1. OH-terminated amorphous HfO₂ (6.7 OH nm⁻²), ZrCl4 adsorbed on a full inhibitor layer of (dimethylamino)trimethylsilane (bound by SiMe3(NMe2) + H* → SiC3H9* + C2H7N; 2.5 per nm²), 1.19 nm² cell, gas at 10 Pa: transition-state theory on rev-vdW-DF2//r2SCAN+rVV10 (remark: not checked against measurements; one patch of a glass that a learned potential made; with estimated vibrations) log10 of the equilibrium fractional coverage by the intact molecule at 250 °C, ignoring reactions -7.4
2. Si₀.₅Ge₀.₅(100) surface in which each Si–Ge dimer has OH on Si and H on Ge, with the OH alternating between the two sides of the row, inhibitor layer of (dimethylamino)trimethylsilane (bound by SiMe3(NMe2) + H* → SiC3H9* + C2H7N), 1.22 nm² cell: HSE06-D3(BJ)//r2SCAN+rVV10 (remark: r2SCAN+rVV10 missed its lab check on layers' densities and losses) saturated surface coverage, with filling stopped when sites run out or the energy gain per further molecule is more than 0.5 eV below that of the first 3.3 molecules per nm²
3. clean W(110) surface, WF6 adsorbed on a full inhibitor layer of acetic acid (bound by AcOH → C2H3O2* + ½ H2; 7.4 per nm²), less one molecule per cell,, 1.48 nm² cell: transition-state theory on rev-vdW-DF2//r2SCAN+rVV10 (remark: not checked against measurements; the adsorbed precursor is ionized, so this holds only at about one per cell; with estimated vibrations) activation energy of non-dissociative desorption at 400 °C (Arrhenius) 0.85 eV, base-10 logarithm of the rate constant for desorption of the intact molecule in s⁻¹ at 250 °C 7.3, base-10 logarithm of the rate constant for desorption of the intact molecule in s⁻¹ at 400 °C 9.1, base-10 logarithm of the rate constant for desorption of the intact molecule in s⁻¹ at 550 °C 10.3
4. amorphous Si3N4 with 4.3 F and 4.3 NH per nm², reaction N-H* + Ru(EtCp)2 → N-Ru(EtCp)* + EtCpH (Ru(EtCp)2 = bis(ethylcyclopentadienyl)ruthenium), 1.16 nm² cell: r2SCAN+rVV10 (remark: one patch of a glass that a learned potential made; the slab has a lower form) H–C separation at the saddle point for the bond that forms 1.33 angstrom, Ru–N separation at the saddle point for the bond that forms 2.18 angstrom, dTS(N–H) of the bond cleaved in the reaction 1.38 angstrom, smallest of the 5 scissile ruthenium–carbon bond distances at the transition state 2.20 angstrom, longest of the 5 scissile Ru–C bond lengths in the TS geometry 3.04 angstrom, minimum possible magnitude of the transition state's imaginary frequency 1239 cm^-1
5. TiN(100) (clean surface), reaction [C5H9O2]* + Mo(CO)6 → [C5H9O2]Mo(CO)5* + CO at a full inhibitor layer of pivalic acid (bound by tBuCOOH → C5H9O2* + ½ H2; 3.9 per nm²), less one molecule per cell,, 1.78 nm² cell: r2SCAN+rVV10 (remark: not checked against measurements; from a constrained structure, not a true saddle; its electronic state is in doubt) energy barrier with respect to the adsorbed state 4.50 eV
6. a-Al₂O₃ (F coverage: 7.2 nm⁻²), reaction [C6H6N]H* + Ru(EtCp)2 → [C6H6N]Ru(EtCp)* + EtCpH (Ru(EtCp)2 = bis(ethylcyclopentadienyl)ruthenium) at a full inhibitor layer of aniline (bound by aniline → aniline*; 0.9 per nm²), 1.11 nm² cell, gas at 10 Pa: transition-state theory on HSE06-D3(BJ)//r2SCAN+rVV10 (remark: not checked against measurements; one patch of a glass that a learned potential made; the separated products may be too high; the slab has a lower form; with estimated vibrations) Arrhenius activation energy for desorption of the gaseous product at 250 °C 0.90 eV, log10 of the first-order rate constant for desorption of the gaseous product in s⁻¹ at 250 °C 9.4
7. OH-terminated amorphous SiO₂ (4.1 OH nm⁻²), reaction O-[C3H9Si]* + TiBr4 → O-TiBr3* + [C3H9Si]Br at a full inhibitor layer of (dimethylamino)trimethylsilane (bound by SiMe3(NMe2) + H* → SiC3H9* + C2H7N; 2.8 per nm²), 1.45 nm² cell, gas at 10 Pa: transition-state theory on r2SCAN+rVV10 (remark: not checked against measurements; one patch of a glass that a learned potential made; the slab has a lower form; with estimated vibrations) base-10 logarithm of the per-site net rate in s⁻¹ at 250 °C, assuming no competing reactions -16.1, base-10 logarithm of the per-site net rate in s⁻¹ at 400 °C, assuming no competing reactions -12.7, base-10 logarithm of the per-site net rate in s⁻¹ at 550 °C, assuming no competing reactions -10.5
8. clean Cu(111) surface, reaction HfCl4 → HfCl3* + Cl* at a full inhibitor layer of butyltrihydroxysilane (bound by Si(nBu)(OH)3 → SiC4H11O3* + ½ H2; 5.4 per nm²), 1.48 nm² cell: optB88-vdW//r2SCAN+rVV10 (remark: not checked against measurements; from a constrained structure, not a true saddle; includes a rearrangement of the surface; the reference layer relaxed to a lower form; the top may be a constrained point on the way into the layer) transition-state energy relative to the separated reactants 1.46 eV, transition-state energy difference between the inhibited and uninhibited surfaces (inhibited − uninhibited, each at its best site) 2.17 eV
9. clean Ru(0001) surface, reaction Ru(tmm)(CO)3 → C7H5O3Ru* + H* (by C-H scission; Ru(tmm)(CO)3 = tricarbonyl(trimethylenemethane)ruthenium) at a full inhibitor layer of 1-octanethiol (bound by OctSH → C8H17S* + ½ H2; 5.7 per nm²), 1.57 nm² cell, gas at 10 Pa: transition-state theory on optB88-vdW//r2SCAN+rVV10 (remark: not checked against measurements; from a constrained structure, not a true saddle; the inhibitors move aside, over an unknown barrier; with estimated vibrations) log k (base 10, k in s⁻¹) for the surface reaction from the adsorbed state at 250 °C -41.2
10. bare cubic TaN(100), distorted, reaction HfCpCl3 → Hf(C5H5)Cl2* + Cl* (HfCpCl3 = trichloro(cyclopentadienyl)hafnium), 1.54 nm² cell: r2SCAN+rVV10 (remark: a structure isn't fully relaxed; the ideal slab's distortion is peculiar to this cell) qB(reacting Ta, TS) from Bader charge analysis 1.85 e, qB(reacting Hf, TS) from Bader charge analysis 2.19 e, qB(reacting Cl, TS) from Bader charge analysis -0.73 e
11. a-MoO₃ (4.1 OH nm⁻²), modelling the native oxide of molybdenum, bearing the surface product of O-H* + MoF₆ → O-MoF₅* + HF, reaction MoF5* + H2 → MoHF4* + HF, 1.46 nm² cell: r2SCAN+rVV10 (remark: not checked against measurements; one patch of a glass that a learned potential made; the precursor's own reaction is doubtful) overall reaction energy, separated reactants to separated products 1.21 eV
12. Si(100)-(2×1), with one H on each dimer atom, carrying the product of Mo(MeCp)(CO)2(NO) → Mo(MeCp)(CO)(NO)* + CO, H2 adsorbed, 1.18 nm² cell: optB88-vdW//r2SCAN+rVV10 (remark: not checked against measurements) energy of molecular adsorption, with negative values meaning bound -0.10 eV
13. bare buckled-dimer Si(100)-p(2×2) vs a-Al₂O₃ (7.2 OH/nm²), initial uptake of SiH4 with no inhibitor, precursor at 10 Pa: transition-state theory on rev-vdW-DF2//r2SCAN+rVV10 (no better than guessing on published processes) (remark: this method missed its lab check on sticking probabilities; first steps on ideal surfaces, not a film's selectivity; one patch of a glass that a learned potential made; the limits are for a further step that takes 1 s or no time; the slab has a lower form; this approach missed its lab check on selectivity; uptake on Al2O3 is rough) lower bound on log10 of the ratio of the uptake rate on bare Si to that on Al₂O₃ at 600 °C 1.4
14. 4H-SiC(0001) slab with every top-layer silicon atom terminated by one OH group, reaction Ru(dmbd)(CO)3 → Ru(dmbd)(CO)2* + CO (Ru(dmbd)(CO)3 = tricarbonyl(2,3-dimethylbutadiene)ruthenium), 0.98 nm² cell: optB88-vdW//r2SCAN+rVV10 (remark: r2SCAN+rVV10 missed its lab check on barriers; from a constrained structure, not a true saddle; on the hexagonally stacked one of this polytype's two terraces) energy barrier with respect to the adsorbed state 1.90 eV, transition-state energy relative to the separated reactants 1.15 eV
15. bare Co(0001), reaction [C4H9S]* + MoCl5 → Cl* + [C4H9S]MoCl4 at a full inhibitor layer of butanethiol (bound by BuSH → C4H9S* + ½ H2; 6.1 per nm²), 1.47 nm² cell, gas at 10 Pa: transition-state theory on optB88-vdW//r2SCAN+rVV10 (remark: not checked against measurements; a higher saddle may lie on the way; an inhibitor lifts off the surface, over an unknown barrier; from a constrained structure, not a true saddle; includes a rearrangement of the surface; the adsorbed precursor is ionized, so this holds only at about one per cell; the separated products may be too high; the top may be a constrained point on the way into the layer; with estimated vibrations) base-10 logarithm of the per-site net rate in s⁻¹ at 250 °C, assuming no competing reactions -18.4, base-10 logarithm of the per-site net rate in s⁻¹ at 400 °C, assuming no competing reactions -14.5, base-10 logarithm of the per-site net rate in s⁻¹ at 550 °C, assuming no competing reactions -12.0
16. H/Ge(100)-(2×1) at one H per dimer atom, reaction Ge-H* + MoCl5 → Ge-MoCl4* + HCl, 1.28 nm² cell, gas at 10 Pa: transition-state theory on HSE06-D3(BJ)//r2SCAN+rVV10 (remark: r2SCAN+rVV10 missed its lab check on sticking probabilities; an electron probably moves on adsorption; its electronic state is in doubt) base-10 logarithm of the per-site net rate in s⁻¹ at 150 °C, assuming no competing reactions 4.2, base-10 logarithm of the per-site net rate in s⁻¹ at 250 °C, assuming no competing reactions 4.1, base-10 logarithm of the per-site net rate in s⁻¹ at 350 °C, assuming no competing reactions 4.1, base-10 logarithm of the per-site net rate in s⁻¹ at 450 °C, assuming no competing reactions 3.9